Pd3Sc2Mg (space group P4/mmm), +1.2% uniaxial strain along [110]; HSE06 hybrid DFT; energy relative to the unstrained cell: 1.319 meV/atom; uniaxial stress, positive in tension: 1.614 GPa
AlCo2Fe2 (space group R-3m); HISS; volume: 12.3 Å³/atom
Zn2Hg2Se3Te (space group Cm), -2.4% biaxial strain in the (001) plane; r2SCAN meta-GGA; volume: 26.8 Å³/atom
Mo5V3 (space group P4/mmm), at 4 GPa; r2SCAN meta-GGA (remark: doubtful: the average over energy may be far from the value at the Fermi level itself, and can even change the other way); density of states within about 0.2 eV of the Fermi level: 0.538 states/eV per atom
Al2Ga2P2BiSb (space group Pmm2); PET-OMAD-S (machine-learned potential); energy of formation: -0.17 eV/atom
Ga2HgPdLa (space group I-4m2); DFT (PBEsol); elastic constant C33: 132.3 GPa; elastic constant C44: 39.58 GPa; Poisson's ratio (Hill average): 0.352; longitudinal speed of sound in a polycrystal: 3.774 km/s; transverse speed of sound in a polycrystal: 1.806 km/s; elastic Debye temperature: 221.3 K
GaAuMg2Se4 (space group I-42m), at 8 GPa; DFT-LDA; computed band gap: 1.13 eV
ZnCsSb (space group R3m); PET-OMat-S (machine-learned potential); bulk modulus: 19 GPa